When NdAlSi2 in P-3m1 (biaxially strained by +0.8% in the (0001) plane) is calculated with PBEsol, the electronic density of states near the Fermi level (within about 0.2 eV) is 1.617 states/eV per atom, the spin polarization near EF is 80.16 %, the largest atomic spin magnetic moment is 3.201 Bohr magnetons, the E_strain is 1.328 meV atom⁻¹ and the mean biaxial stress (tension positive) is 1.269 GPa.

We ran HSE06 on CrAl3 in I4/mmm (remark: not the ground state) and found that its calculated bandgap is 0.00 eV.